DFT results

r²SCAN+rVV10 run on WOCl₃ (Imm2) finished: formation energy = -1.5 eV per atom; vs experiment: WOCl3 (phase not stated): formation enthalpy -694.1 kJ/mol (single crystal)